[HSE06 on r2SCAN geometries] a-InGaZnO (In:Ga:Zn = 3:1:1), O atom (bonded to 2 In and 1 Ga at 1.86 to 2.07 Å), defect-free quenched configuration #1 (remark: such values missed their lab check; a learned potential made the glass): C_Q(¹⁷O) = 3.86 MHz
[transition-state theory with Eckart tunneling on ωB97M-V//ωB97X-D3(BJ)] the gas-phase abstraction Pt(MeCp)(CH3)3 + OH → Pt(cyclo[C(CH2)CHCHCHCH])(CH3)3 + H2O (remark: not checked against measurements): log10 k at 100 °C (high-pressure limit, k in cm³ molecule⁻¹ s⁻¹) = -13.8, log10 k at 200 °C (high-pressure limit, k in cm³ molecule⁻¹ s⁻¹) = -13.7, log10 k at 300 °C (high-pressure limit, k in cm³ molecule⁻¹ s⁻¹) = -13.6, log10 k at 400 °C (high-pressure limit, k in cm³ molecule⁻¹ s⁻¹) = -13.5
[LAK ΔSCF on r2SCAN geometries] a-InGaZnO (In:Ga:Zn = 1:3:2), In atom (with a share of the trapped electrons; neighbours O at 2.13, 2.17 and 2.17 Å; nearest metal Ga at 2.63 Å; 3.52 Å from the defect) at interstitial H (charge -1; as a hydroxyl; nearest metals Zn at 2.6 Å, Ga at 2.6 Å, Ga at 2.7 Å, In at 3.3 Å and In at 3.3 Å) (remark: not checked against measurements; a learned potential made the glass; metals trap two of the electrons, and in HSE06 such forms are almost never as stable as charge +1; without the cell's charged background, about 0.2 eV higher per unit of positive charge): In 3d core-level shift (CLS) from the mean In binding energy in the pristine film = -0.51 eV
[r2SCAN+rVV10 with HSE06 band edges] monoclinic As2Se3 [P21/c], interstitial Ti, in the growth that favours it most, with chemical potentials relative to the elements of -3.47 eV for Ti (remark: a lower state may be missing; an unsure finite-size correction; not checked against measurements): E_f(q = +4, E_F = E_VBM) = 0.23 eV
[PBEsol + Landauer transport] the hcp Ru(0001) / 7.3 N atoms per nm² / CsCl-type NiAl(110) junction, listed from the bottom up, matched at 13:7 surface cells, strained by up to 1.1%, close-packed rows parallel (remark: the same calculation in r2SCAN missed its lab check on sharp joins of pure metals; an idealized interface; a lower structure may exist): resistance–area product (RA) = 1.51 fΩ m², average probability that an electron coming from the lower Ru is reflected = 74.1 %, R̄ for electrons incident from the upper NiAl = 57.8 %, G/A (Landauer) = 0.4356 ×10¹⁵ S/m²
[PBE0-D3(BJ)//ωB97X-D3(BJ)] gaseous [GaH3]2, name: gallium trihydride dimer: ionization energy without geometry relaxation = 10.67 eV
[scalar-relativistic CCSD(T)] iron–iodine neutral-atom pair in isolation, lowest electronic state found, classical scattering, repulsive part of the potential, vs. center-of-mass energy (remark: not checked against measurements; less sure, as one determinant describes the pair poorly): cross section for momentum transfer at an energy of 100 eV = 4.54 Å², cross section for momentum transfer at an energy of 300 eV = 2.84 Å², cross section for momentum transfer at an energy of 1000 eV = 1.52 Å²
[CCSD(T)//ωB97X-D3(BJ)] gas-phase dissociative electron attachment e⁻ + LuMe3 → LuMe2⁻ + CH3 (remark: not checked against measurements): minimum energy thermochemically required for the reaction at 0 K = 1.60 eV
[r2SCAN+rVV10//rev-vdW-DF2] the reaction Al(C2H5)F2* → Al(C2H5)F* + F* on Al/Ni-terminated NiAl(110) (remark: the same calculation in rev-vdW-DF2 missed its lab check): transition-state energy relative to the adsorbed reactant = 0.83 eV, E_TS − E(gas-phase reactant) = -1.30 eV
[DD-PBE0 on HSE06 geometries] rutile TiO2 [P42/mnm], W atom occupying a Ti lattice site, charge +1, spin 1/2, about D2h symmetry, nucleus: O with 2 Ti at 1.96 to 2.00 Å and 1 W at 1.98 Å, 1.98 Å from the atom with the most spin, mean of 4 alike (remark: the sign means little, as η is near 1): ¹⁷O NQCC = -1.57 MHz
[LAK on r2SCAN geometries] amorphous indium zinc oxide with an atomic In:Zn ratio of 1:1, Zn atom (neighbours O at 1.90, 1.98 and 2.00 Å; nearest metal Zn at 2.80 Å; 1.91 Å from the defect) at an O vacancy (charge +1; the missing O was bonded to 1 In and 2 Zn; nearest metals Zn at 1.7 Å, Zn at 1.9 Å, In at 2.4 Å, In at 3.4 Å and Zn at 3.6 Å) (remark: not checked against measurements; a learned potential made the glass; it may ionize in a larger cell; the isotropic part lacks core polarization; this form is never the stable one in HSE06): isotropic part of the ⁶⁷Zn hyperfine interaction = 154 MHz, principal ⁶⁷Zn hyperfine coupling constant of smallest magnitude = 143 MHz, intermediate-magnitude principal value of the ⁶⁷Zn hyperfine tensor = 147 MHz, largest-magnitude principal value of the ⁶⁷Zn hyperfine tensor = 173 MHz
[ωB97M-V/C-PCM//B3LYP-D4 with no outer waters and a literature proton hydration energy] reaction [CoF2(H2O)4] ⇌ [CoF2(OH)(H2O)]⁻ + 2 H2O + H⁺ in aqueous solution (remark: the same calculation in ωB97M-V/SMD missed its lab check): ionisation constant pKa at 25 °C = 10.1
[HSE06-D3(BJ)//r2SCAN+rVV10] F-covered Ge(111) with one adatom bound to each topmost Ge, etch step (*Ge)3GeF + HF(g) → (*Ge)2GeF2 + *GeH (HF breaking the Ge-Ge back bond), 1.25 nm² surface cell (remark: a structure isn't fully relaxed; its k-points omit Γ, so the gap may be too wide): calculated thin-slab bandgap (before the etch step, surface states included) = 1.72 eV, E_HOMO − E_vac of the slab before reaction = -7.72 eV, LUMO level of the slab before the etch step (E_vac = 0) = -6.00 eV
[DFT-HSE06] a-ZrO2-coated a-Al2O3, O atom (bonded to 2 Al at 1.74 to 1.77 Å with an angle of 112°; 4.7 Å into the amorphous Al2O3 from the interface) in a stack (remark: one small model of the interface): ground-state O partial charge from intrinsic atomic orbitals = -0.91 e
[RPBE//r2SCAN+rVV10] m-HfO2(-111) fluorinated to 18.3 F per nm², ligand transfer F* + Zn(CH3)2 → CH3* + ZnF(CH3), which hands CH3 to a top Hf atom (originally bonded to 5 F and 3 O), 1.31 nm² surface cell (remark: not checked against measurements; the starting site has a lower form; the surface is metastable, as it has a lower form): pre-reaction adsorption energy, negative for a bound state = 0.35 eV, ΔE (separated reactants → separated products) = 1.33 eV, reaction energy with products still adsorbed, relative to the separated reactants = -0.43 eV, energy of the desorbed gaseous product relative to its adsorbed state = 1.76 eV
[r2SCAN+rVV10] bare TiN(100), reaction [C6H3N3]H* + RuO4 → [C6H3N3]ORuO2(OH)* at a full inhibitor layer of benzotriazole (bound by benzotriazole → C6H4N3* + ½ H2; 5.0 per nm²), less one molecule per cell,, 1.78 nm² cell (remark: not checked against measurements; the adsorbed precursor is ionized, so this holds only at about one per cell): activation barrier relative to the adsorbed state = 0.99 eV
[scalar-relativistic r2SCAN] tellurium–bismuth neutral-atom pair in isolation, positive sign corresponds to δ+ on Bi, lowest electronic state obtained: μ(R = 0.4 Å) = -1.25 D, μ(R = 0.45 Å) = 1.11 D, μ(R = 0.5 Å) = 1.21 D, μ(R = 0.6 Å) = -0.58 D, μ(R = 0.7 Å) = -0.18 D, μ(R = 0.8 Å) = 0.96 D
[binary-encounter-Bethe (BEB) theory on Hartree-Fock orbitals with an ωB97M-V threshold] gaseous NbO2Cl, name: chlorodioxoniobium (remark: not checked against measurements; Hartree-Fock's electronic state may differ from DFT's): total electron ionization (EI) cross-section maximum = 9.72 Å², electron energy at the peak of the ionisation cross section = 84 eV
[r2SCAN+rVV10] AlEt3 adsorbed on α-quartz SiO2(0001) with 9.7 geminal silanols per nm², adsorbed without dissociation, 0.70/nm²: substrate deformation energy E_def,sub = 0.35 eV, adsorbate deformation energy = 0.35 eV, adsorbate-surface interaction energy E_int at the adsorbed geometry = -1.93 eV, change in nonlocal dispersion energy on adsorption = -0.48 eV
[r2SCAN ΔSCF] amorphous In2O3, O atom (neighbours In at 2.08 Å (which has 5 O), In at 2.09 Å (6 O), In at 2.21 Å (5 O); 3.62 Å from the defect) at an O vacancy holding one H (charge +1; as H on metal; the missing O was bonded to 3 In; nearest metals In at 2.1 Å, In at 2.3 Å, In at 3.1 Å, In at 3.7 Å and In at 3.9 Å) (remark: not checked against measurements; a learned potential made the glass; includes a lasting rearrangement of the glass; without the cell's charged background, about 0.2 eV higher per unit of positive charge): O 1s core-level shift (CLS) from the mean O binding energy in the pristine film = -0.28 eV
[optB88-vdW//rev-vdW-DF2] SiBr2I2 adsorbed on Si-terminated HfSi(210) (axes b < c < a) (remark: the same calculation in rev-vdW-DF2 missed its lab check on binding energies; an adsorbate has partly split; some starts fell apart, so it may be short-lived): Gibbs free energy change on adsorption (harmonic) at 200 °C and 10 Pa = -2.02 eV, Gibbs free energy change on adsorption (harmonic) at 300 °C and 10 Pa = -1.77 eV, Gibbs free energy change on adsorption (harmonic) at 400 °C and 10 Pa = -1.51 eV
[DFT-HSE06] interstitial H in amorphous InGaZnO4 (cooled at 270 K/ps), 168-atom sample no. 8 (remark: a learned potential made the glass; not checked against measurements; the RPA puts such levels lower in energy): (+1/-1) transition level below the conduction band minimum (most stable site for each charge state, hydride only for charge -1) = -0.84 eV, E_CBM − ε(+1/-1), each charge state in its own ground-state site = -0.30 eV
[DFT-r2SCAN] an extra Ir atom in amorphous Ta75Si25, relaxed from the largest voids, mean over sites (remark: not checked against measurements; a learned potential made the glass): solution energy relative to bulk Ir = -0.20 eV
[rev-vdW-DF2//r2SCAN+rVV10] clean W(110), reaction [CH2O]* + Hf(NMe2)4 → NMe2* + [CH2O]Hf(NMe2)3* (Hf(NMe2)4 = tetrakis(dimethylamido)hafnium) at a full inhibitor layer of trimethoxy(propyl)silane (bound by Si(nPr)(OMe)3 → SiC5H13O2* + CH2O* + ½ H2; 2.0 per nm²), 1.48 nm² supercell (remark: not checked against measurements): reaction energy from the separated reactants to the adsorbed products = 1.07 eV
[LC-ωPBE-D3(BJ)/SMD//B3LYP-D4] the aqueous cleavage of the Si-O bond of SiF3-OSi(OH)3 (a cluster model of SiO2) by H2SO4, 3 further explicit waters, etchant at 1 mol/L, its parts already together, associative path (remark: this method missed its lab check): Gibbs free energy barrier at 25 °C (largest rise from the reactants or any preceding minimum) = 60.6 kJ/mol, log10 of the pseudo-first-order Eyring rate constant per bond in s⁻¹ at 25 °C and 1 mol/L preassociated etchant = 2.2
[r2SCAN-D4//ωB97X-D3(BJ)] silyl-transfer reaction CuCl + Si2Cl6 → Cu(SiCl3) + SiCl4 in the gas phase (remark: not checked against measurements): reaction enthalpy ΔH_r (298 K) = -49.7 kJ/mol
[scalar-relativistic r2SCAN] arsenic–antimony neutral-atom pair in isolation, lowest-lying state found, classical elastic scattering, repulsive part of the interaction, As initially at rest, vs. Sb lab kinetic energy (remark: not checked against measurements): nuclear stopping cross section at 263 eV = 588 eV Å², nuclear stopping cross section at 788 eV = 1120 eV Å², nuclear stopping cross section at 2625 eV = 2100 eV Å², nuclear stopping cross section at 7875 eV = 3290 eV Å²
[ωB97X-D3(BJ)] intermediate of the gas-phase ligand exchange Al(CH3)2Cl + AlCl3 → Al(CH3)Cl2 + Al(CH3)Cl2, in the singlet state, with the new bonds and those yet to be cleaved: d(Al–C) for the bond broken by the reaction = 2.13 Å, Mayer bond order of the Al–C bond broken in the reaction = 0.58, d(Al–Cl) for the bond broken by the reaction = 2.24 Å, Mayer bond order of the Al–Cl bond broken in the reaction = 0.72, separation of the aluminum and chlorine atoms between which the reaction forms a bond = 2.28 Å, MBO(Al–Cl) for the bond formed during the reaction = 0.63
[DD-PBE0 on HSE06 geometries] cubic InP [F-43m], defect pair of a vacant In site and a vacant P site, charge +1, spin 1/2, about Cs symmetry, nucleus: In with 4 P at 2.53 to 2.58 Å, 2.55 Å from the atom with the most spin, mean of 2 alike (remark: the isotropic part lacks core polarization): ¹¹⁵In isotropic hyperfine constant = -98.3 MHz, axial hyperfine parameter b for indium-115 (with A∥ = a + 2b) = 4.28 MHz
[harmonic transition-state theory on r2SCAN+rVV10//rev-vdW-DF2] the reaction cyclo[C(O)CH2CHCHCHCH2CH2CH]* → cyclo[C(O)CH2CHCHCHCHCH2CH]* + H* on Cu(111) (remark: the same calculation in rev-vdW-DF2 missed its lab check on barriers): log10(k_f/s⁻¹) at 200 °C = 6.8, log10(k_f/s⁻¹) at 300 °C = 7.9, log10(k_f/s⁻¹) at 400 °C = 8.8, log₁₀(k_−1/s⁻¹), reverse step, per site with θ = 1 for each reacting adsorbate, T = 300 °C = 7.8
[DFT-PBEsol] polar orthorhombic (Pca21) HfO2 with Mn on 9.38% of the cation sites and compensating vacancies on 4.69% of the O sites, σ = 0, single SQS configuration, Hf29Mn3O61 (remark: not checked against measurements; the polar phase is strongly distorted): calculated energy gap (counting any defect levels) = 1.43 eV
[rev-vdW-DF2] formation of Rh(PF3)2* and SiH3Cl* from RhCl(PF3)2* and SiH3* on the Si-terminated (011) facet of MnP-type RhSi (b < a < c setting): d(Rh–Cl) at the transition state for the bond being cleaved = 3.52 Å, Cl–Si distance in the transition state, forming bond = 2.14 Å, imaginary frequency of the transition state (magnitude, rigid slab) = 12 1/cm, total net Bader charge of the adsorbed species in the TS geometry = -0.40 e, ZPE correction to the forward barrier = -0.01 eV